DFT results

Formula, Symmetry, System, Method, Result
InP, F-43m, "N on P's site at the In core of the 30° Shockley partial, Burgers vector 1/6⟨112⟩, line along ⟨110⟩, glide plane (111), core structure: glide set, with its core atoms paired along the line, one defect per 16.7 Å of line", r2SCAN, "distance from N to its nearest atom (in the bulk, charge 0) 2.25 Å; Löwdin charge of N (in the bulk, charge 0) -0.81 e; relaxation volume (in the bulk, charge 0) -25.2 Å³"
SiC, No. 216, "N_C at the C core of the 30° Shockley partial dislocation, Burgers vector 1/6⟨112⟩, line along ⟨110⟩, glide plane (111), core structure: glide set, with its core atoms paired along the line, one defect per 12.3 Å of line", r2SCAN, "distance from N to its nearest atom (in the bulk, charge +1) 1.91 Å; Löwdin charge of N (in the bulk, charge +1) -0.86 e"